DFT results

formula  symmetry  case  theory  remark  result
V2MoSi2  P4/mbm, no. 127  -  r²SCAN  -  density of states within about 0.2 eV of the Fermi level 0.748 states/eV per atom; shear modulus (Hill average) 126.6 GPa; Young's modulus (Hill average) 317.2 GPa; elastic constant C11 403.6 GPa; elastic constant C12 164.1 GPa; elastic constant C13 129.0 GPa
cobalt monogermanide  P6/mmm, no. 191  -  DFT-LDA  -  density of states within about 0.2 eV of the Fermi level 0.442 states/eV per atom
V7Ru  I4/mmm, no. 139  -4.5% uniaxial strain along [001]  HSE  -  density of states within about 0.2 eV of the Fermi level 0.703 states/eV per atom; energy relative to the unstrained cell 13.12 meV/atom; uniaxial stress, positive in tension -8.918 GPa
WNi2Zn3  P4/mmm, no. 123  -  r²SCAN  -  density of states within about 0.2 eV of the Fermi level 0.425 states/eV per atom
FeCoB2  Imma, no. 74  -  r²SCAN+rVV10  -  density of states within about 0.2 eV of the Fermi level 0.399 states/eV per atom; spin polarisation near the Fermi level -43.17 %; largest spin moment on one atom 1.685 μB
tin monotelluride  I41md, no. 109  -  SCAN+rVV10  -  density of states within about 0.2 eV of the Fermi level 0.466 states/eV per atom; mean Fermi velocity 4.145 10⁵ m/s
PdNi4  C2/m  -  r²SCAN  -  density of states within about 0.2 eV of the Fermi level 1.294 states/eV per atom; spin polarisation near the Fermi level -78.78 %; largest spin moment on one atom 0.801 μB
YLuAu6  Pmm2  +1.5% uniaxial strain along [001], other dimensions held  r²SCAN+SOC  -  density of states within about 0.2 eV of the Fermi level 0.327 states/eV per atom; energy relative to the unstrained cell 2.623 meV/atom; uniaxial stress, positive in tension 2.815 GPa
HfCoGa2  Cmcm, no. 63  -  r²SCAN+SOC  -  density of states within about 0.2 eV of the Fermi level 0.420 states/eV per atom
CaCo2Ge2  I4/mmm, no. 139  on the lattice of CaCo2Sn2  HISS  doubtful: a control may not isolate what it is meant to, or may not be quite as described  density of states within about 0.2 eV of the Fermi level 0.328 states/eV per atom
HNiS2  Pmn21  on the lattice of HRhS2  rev-vdW-DF2  -  density of states within about 0.2 eV of the Fermi level 0.390 states/eV per atom
La2Ir3CuGa4  P-4m2, no. 115  +2% biaxial strain in the (110) plane  optPBE-vdW  -  density of states within about 0.2 eV of the Fermi level 0.702 states/eV per atom
AgIn  Pm-3m, no. 221  -  DFT-LDA  -  density of states within about 0.2 eV of the Fermi level 0.385 states/eV per atom; mean Fermi velocity 11.49 10⁵ m/s
In3Al2N4Sb  R3m, no. 160  at 1.5 GPa  DFT-LDA  -  density of states within about 0.2 eV of the Fermi level 0.166 states/eV per atom
Lu3Co2Zn  P4/mmm  -  GGA-PBEsol  -  density of states within about 0.2 eV of the Fermi level 0.567 states/eV per atom; spin polarisation near the Fermi level 9.55 %; shear modulus (Hill average) 52.30 GPa; Young's modulus (Hill average) 132.5 GPa; elastic constant C11 177.2 GPa; elastic constant C12 51.27 GPa
IrPtCo3Al5  P4mm, no. 99  -  HSE  doubtful  density of states within about 0.2 eV of the Fermi level 0.116 states/eV per atom